tetragonal (P4mm) PbTiO3(001) sandwiched between short-circuited Pt(001) electrodes, 25 cation planes thick, ending in PbO, fcc Pt strained to fit the film, abrupt single-domain model, planes counted from the interface that the polarization points away from
functional: r²SCAN+rVV10
remark: not checked against measurements
density of states at the Fermi level in cation plane 19: 2.4e-06 per eV per cation
density of states at the Fermi level in cation plane 20: 2.3e-05 per eV per cation
density of states at the Fermi level in cation plane 21: 4.1e-05 per eV per cation
density of states at the Fermi level in cation plane 22: 0.00051 per eV per cation
density of states at the Fermi level in cation plane 23: 0.0015 per eV per cation
density of states at the Fermi level in cation plane 24: 0.010 per eV per cation

short-circuited SrRuO3/BaTiO3/SrRuO3 (001) capacitor with a tetragonal P4mm film and SrO-terminated electrodes, 25 cation planes thick, ending in TiO2, cubic perovskite SrRuO3 strained to fit the film, abrupt single-domain model, planes counted from the interface that the polarization points away from
functional: r²SCAN+rVV10
remark: not checked against measurements
density of states at the Fermi level in cation plane 19: 2.3e-05 per eV per cation
density of states at the Fermi level in cation plane 20: 1.9e-06 per eV per cation
density of states at the Fermi level in cation plane 21: 0.00033 per eV per cation
density of states at the Fermi level in cation plane 22: 3.2e-05 per eV per cation
density of states at the Fermi level in cation plane 23: 0.0047 per eV per cation
density of states at the Fermi level in cation plane 24: 0.0012 per eV per cation

short-circuited SrRuO3/PbTiO3/SrRuO3 (001) capacitor with a tetragonal P4mm film and SrO-terminated electrodes, 21 cation planes thick, ending in TiO2, cubic perovskite SrRuO3 strained to fit the film, abrupt single-domain model, planes counted from the interface that the polarization points away from
functional: r²SCAN+rVV10
remark: not checked against measurements
density of states at the Fermi level in cation plane 19: 0.029 per eV per cation
density of states at the Fermi level in cation plane 20: 0.0022 per eV per cation
density of states at the Fermi level in cation plane 21: 0.049 per eV per cation

tetragonal (P4mm) BaTiO3(001) sandwiched between short-circuited Pt(001) electrodes, 25 cation planes thick, ending in TiO2, fcc Pt strained to fit the film, abrupt single-domain model, planes counted from the interface that the polarization points away from
functional: r²SCAN+rVV10
remark: not checked against measurements
density of states at the Fermi level in cation plane 19: 0.063 per eV per cation
density of states at the Fermi level in cation plane 20: 0.0013 per eV per cation
density of states at the Fermi level in cation plane 21: 0.15 per eV per cation
density of states at the Fermi level in cation plane 22: 0.0027 per eV per cation
density of states at the Fermi level in cation plane 23: 0.27 per eV per cation
density of states at the Fermi level in cation plane 24: 0.015 per eV per cation